polar orthorhombic (Pca21) ZrO2 with Gd on 6.25% of the cation sites and compensating vacancies on 1.56% of the O sites (clamped to the polar phase's (001) plane at 0% biaxial strain, in its own lowest orientation, one quasi-random Zr30Gd2O63 cell) was studied in r2SCAN+rVV10, where its mean atomic charge of Gd from Bader analysis equals 2.21 e, its mean atomic charge of Zr from Bader analysis equals 2.69 e and its mean atomic charge of O from Bader analysis equals -1.35 e.
polar orthorhombic ZrO$_{2}$ (space group Pca2_1) with 6.25% of the cations replaced by Gd and 6.25% by Nb (stress-free, one quasi-random Zr28Gd2Nb2O64 cell) was studied in r2SCAN+rVV10, where its mean atomic charge of Gd from Bader analysis equals 2.21 e, its mean atomic charge of Zr from Bader analysis equals 2.69 e, its mean atomic charge of Nb from Bader analysis equals 2.88 e and its mean atomic charge of O from Bader analysis equals -1.34 e.
polar orthorhombic ZrO$_{2}$ (space group Pca2_1) with 6.25% of the cations replaced by Gd and 6.25% by Ta (stress-free, one quasi-random Zr28Gd2Ta2O64 cell) was studied in r2SCAN+rVV10, where its mean atomic charge of Gd from Bader analysis equals 2.21 e, its mean atomic charge of Zr from Bader analysis equals 2.69 e, its mean atomic charge of Ta from Bader analysis equals 3.03 e and its mean atomic charge of O from Bader analysis equals -1.34 e.
Within r2SCAN+rVV10, antipolar orthorhombic (Pbca) HfO2 with Gd on 6.25% of the cation sites, Si on 3.12% of the cation sites and compensating vacancies on 1.56% of the O sites (stress-free, one quasi-random Hf29Gd2SiO63 cell) is found to have a mean atomic charge of Gd from Bader analysis of 2.21 e, a mean atomic charge of Hf from Bader analysis of 2.73 e, a mean atomic charge of Si from Bader analysis of 3.30 e and a mean atomic charge of O from Bader analysis of -1.38 e.
Within r2SCAN+rVV10, tetragonal (P42/nmc) ZrO2 with Gd on 12.5% of the cation sites and compensating vacancies on 3.12% of the O sites (clamped to the polar phase's (111) plane at 0% biaxial strain, in its own lowest orientation, one quasi-random Zr28Gd4O62 cell) (remark: the tetragonal cell is distorted, and is tetragonal only on average) is found to have a mean atomic charge of Gd from Bader analysis of 2.22 e, a mean atomic charge of Zr from Bader analysis of 2.69 e and a mean atomic charge of O from Bader analysis of -1.36 e.
Pca2_1 HfO$_{2}$:(Gd,Ti) with 6.25% Gd and 3.12% Ti on the cation sublattice and 1.56% charge-compensating V_O on the O sublattice (stress-free, one quasi-random Hf29Gd2TiO63 cell) was studied in r2SCAN+rVV10, where its mean atomic charge of Gd from Bader analysis equals 2.21 e, its mean atomic charge of Hf from Bader analysis equals 2.73 e, its mean atomic charge of Ti from Bader analysis equals 2.32 e and its mean atomic charge of O from Bader analysis equals -1.36 e.
Within r2SCAN+rVV10, HfO$_{2}$ (polar orthorhombic Pca2₁) doped with Gd on 6.25% of the cation sublattice and charge-balanced by vacancies on 1.56% of O sites ((111) film at -3% biaxial strain, one quasi-random Hf30Gd2O63 cell) is found to have a mean atomic charge of Gd from Bader analysis of 2.19 e, a mean atomic charge of Hf from Bader analysis of 2.72 e and a mean atomic charge of O from Bader analysis of -1.36 e.
Within r2SCAN+rVV10, Hf$_{0.5}$Zr$_{0.5}$O$_{2}$ (polar orthorhombic Pca2₁) doped with Gd on 12.5% of the cation sublattice and charge-balanced by vacancies on 3.12% of O sites ((001) film at -2% biaxial strain, one quasi-random Hf14Zr14Gd4O62 cell) is found to have a mean atomic charge of Gd from Bader analysis of 2.20 e, a mean atomic charge of Hf from Bader analysis of 2.71 e, a mean atomic charge of Zr from Bader analysis of 2.68 e and a mean atomic charge of O from Bader analysis of -1.36 e.